Computed values

pseudomorphic V on monolayer MoS2; rev-vdW-DF2 (remark: the same calculation in r2SCAN+rVV10 missed its lab check on wetting; the program warned about an electronic state); average energy per atom to desorb the whole first monolayer as free atoms 4.00 eV
pseudomorphic vanadium on aluminum (100); PBEsol (remark: the same calculation in r2SCAN+rVV10 missed its lab check on wetting; the program warned about an electronic state); average energy per atom to desorb the whole first monolayer as free atoms 4.99 eV
pseudomorphic Ni on bare TaC(100); rev-vdW-DF2 (remark: the same calculation in r2SCAN+rVV10 missed its lab check on wetting; the program warned about an electronic state); average energy per atom to desorb the whole first monolayer as free atoms 4.25 eV
pseudomorphic Pt on Rh(111); PBEsol (remark: the same calculation in r2SCAN+rVV10 missed its lab check on wetting; the program warned about an electronic state); average energy per atom to desorb the whole first monolayer as free atoms 6.79 eV
Pd grown pseudomorphically on the clean TiC(100) surface; r²SCAN+rVV10 (remark: this method missed its lab check on wetting); average energy per atom to desorb the whole first monolayer as free atoms 4.22 eV
pseudomorphic vanadium on tungsten (110); rev-vdW-DF2 (remark: the same calculation in r2SCAN+rVV10 missed its lab check on wetting; the program warned about an electronic state); average energy per atom to desorb the whole first monolayer as free atoms 5.88 eV
pseudomorphic niobium on silver (110); rev-vdW-DF2 (remark: the same calculation in r2SCAN+rVV10 missed its lab check on wetting; the program warned about an electronic state); average energy per atom to desorb the whole first monolayer as free atoms 5.31 eV
coherently strained Pd film on clean Ta-terminated θ-TaN(0001); r²SCAN+rVV10 (remark: this method missed its lab check on wetting; the slab's magnetism may be an artefact); average energy per atom to desorb the whole first monolayer as free atoms 5.68 eV
pseudomorphic Pt on TiN(111), with a full layer of O in the places of the next N; PBEsol (remark: the same calculation in r2SCAN+rVV10 missed its lab check on wetting; the program warned about an electronic state; an idealized termination); average energy per atom to desorb the whole first monolayer as free atoms 4.36 eV
pseudomorphic Ni on Ag(100); rev-vdW-DF2 (remark: the same calculation in r2SCAN+rVV10 missed its lab check on wetting; the program warned about an electronic state); average energy per atom to desorb the whole first monolayer as free atoms 3.67 eV
pseudomorphic cobalt on silver (111); r²SCAN+rVV10 (remark: this method missed its lab check on wetting); average energy per atom to desorb the whole first monolayer as free atoms 3.68 eV; E_buried − E_overlayer per film atom, for the first monolayer under the top substrate layer -0.35 eV
pseudomorphic niobium on iridium (100); rev-vdW-DF2 (remark: the same calculation in r2SCAN+rVV10 missed its lab check on wetting; the program warned about an electronic state); average energy per atom to desorb the whole first monolayer as free atoms 7.88 eV
pseudomorphic nickel on rhodium (110); rev-vdW-DF2 (remark: the same calculation in r2SCAN+rVV10 missed its lab check on wetting; the program warned about an electronic state); average energy per atom to desorb the whole first monolayer as free atoms 4.98 eV